Mo(110), with half a layer of O in threefold hollows (2×1), intact adsorbed CF2, coverage 0.89 per nm²; r²SCAN on r²SCAN+rVV10 geometries; work function of the adsorbate-covered surface 5.42 eV
α-cristobalite SiO2(101) with 4.9 single silanols per nm², reaction O-H* + BCl3 + NH3 → O-BCl2* + NH3·HCl (first ligand exchange), 1.63 nm² cell; r²SCAN+rVV10 (remark: the saddle covers only a later part of the step); zero-point correction to the activation barrier (from the start of the path) -0.01 eV; ZPE correction to the TS energy (relative to separated reactants) 0.19 eV
HI adsorbate on D0₂₃-type ZrAl$_3$(110), Al termination; rev-vdW-DF2 (remark: some starts fell apart, so it may be short-lived); I–H bond length in the adsorbate 1.75 Å
a free-standing (-111) film of 6 cation layers cut from monoclinic (P21/c) HfO2, with 2 H2O taken up on each face, doped with 1 Al for Hf and 1 interstitial H per 44 Å² cell, dopants in the second cation layer; LDA on r²SCAN+rVV10 geometries (remark: not checked against measurements; sensitive to the arrangement of H); vacuum-level step change ΔΔE_vac (doped minus undoped, dopant side minus opposite side) -0.13 eV
amorphous indium zinc oxide with an atomic In:Zn ratio of 1:5, O atom (bonded to 1 In and 3 Zn at 1.96 to 2.24 Å), defect-free, quenched sample 6; HSE06 on r²SCAN geometries (remark: such values missed their lab check; a learned potential made the glass); ¹⁷O NMR quadrupolar coupling parameter C_Q 3.64 MHz
Hf(0001)/w-Ga$_{0.67}$Sc$_{0.33}$N(0001)/Hf(0001) junction in short circuit, 8 cation planes thick, ordered alloy with zigzag chains of the rarer cation, hcp Hf strained to fit the film, single domain; r²SCAN+rVV10 (remark: the same calculation in HSE06 missed its lab check; an interface reacted; rough, as the potential in the film isn't linear); n-type SBH (polarization away from the interface) 0.83 eV; electron barrier Φ$_e$ at the interface with positive bound polarization charge 1.28 eV; depth of the valence-band maximum below the electrode Fermi level (P away from the interface) 2.59 eV; Φ$_p$ (P pointing toward the interface) 2.14 eV
GaAs (gallium monoarsenide), Cu$_{Ga}$-Ga$_{As}$ pair, charge -2, atom: As with 1 Cu at 2.33 Å and 3 Ga at 2.43 to 2.45 Å, 2.3 Å from the defect; r²SCAN; ground-state Bader charge of As -0.61 e; Δq$_{Bader}$(As) relative to the pristine bulk 0.06 e
cubic Y2O3 in Ia-3, Al on Y's site, charge -1, spin 1/2, on the Y site with 6 O at a mean 2.28 Å, about C1 symmetry, nucleus: Al with 4 O at 1.85 to 1.89 Å, part of the defect, 3.64 Å from the atom with the most spin; PBEsol on HSE06 geometries; ²⁷Al nuclear quadrupole coupling constant (NQCC) -4.28 MHz; net spin within the atom's Voronoi cell 0.005 electrons
amorphous In$_2$O$_3$, In atom (bonded to 5 O and 1 H; to 6 O without the defect; 1.95 Å from the defect) at an O vacancy holding one H (charge +1; as H on metal; the missing O was bonded to 3 In; nearest metals In at 2.1 Å, In at 2.2 Å, In at 2.3 Å, In at 3.1 Å and In at 3.2 Å); LAK on r²SCAN geometries (remark: such values missed their lab check, which had only other elements; a learned potential made the glass; the sign means little, as η is near 1); C_Q(¹¹⁵In) -87 MHz
hydroxylated monoclinic HfO2(-111), with 2.3 terminal OH and 2.3 bridging OH per nm², band of the C-H stretch of CH3 bonded to C (the higher in wavenumber of 2 such; one mode per cell) at the reacting site after the step O-H* + AlEt3 → O-AlEt2* + C2H6, 1.3 nm² cell; r²SCAN+rVV10 (remark: such values missed their lab check in r2SCAN+rVV10; the product may have lower forms); vibrational frequency in the harmonic approximation 3027 cm⁻¹; 0→1 transition wavenumber (Morse oscillator estimate) 2894 cm⁻¹; harmonic wavenumber with deuterium substituted for hydrogen 2224 cm⁻¹
aqueous HCl attack on the Sn-O bond joining Sn(OH)$_3$ and OIn(OH)$_2$(H$_2$O) in a cluster model of an In/Ga/Zn/Sn oxide like IGZO or ITO, 3 further explicit waters, etchant at 1 mol/L, its parts already together, a path on which the metal first binds the new group; PBE0-D3(BJ)/SMD//B3LYP-D4 (remark: this method missed its lab check; the change with temperature is unreliable; the metal has fewer neighbors than in many solids, so may react far more easily than its film; the metal may hold too few waters; ωB97M-V's barriers on metals are below measured ones; forms with a further bridge, which can be much lower, were left out); log₁₀(k$_{TST}$/s⁻¹) per bond (80 °C, [preassociated etchant] = 1 M) 6.0
amorphous phase of In-Ga-Zn-O with 2:3:1 cation stoichiometry, Ga atom (bonded to 4 O at 1.81 to 1.90 Å), defect-free, quenched sample 7; r²SCAN (remark: such values missed their lab check; a learned potential made the glass); C_Q(⁷¹Ga) -20.6 MHz; quadrupolar asymmetry 0.73